{"formula": "LuTe5", "sg": "P4/nmm", "xc": "r²SCAN+rVV10", "average in-plane plasma frequency [eV]": 8.50}
{"formula": "Y3C4Cl2", "sg": "C2/m", "xc": "r²SCAN+rVV10", "average in-plane plasma frequency [eV]": 4.39}